Calculated properties

We ran r2SCAN on MgGaB4 (space group Immm) and found that its density is 4.070 g/cm³, its mean distance to the nearest neighbour is 1.989 Å, its lattice constant a is 3.073 Å, its lattice constant b is 5.266 Å, its lattice constant c is 6.921 Å and its mean distance from the Mg site to its 12 nearest neighbours is 2.464 Å.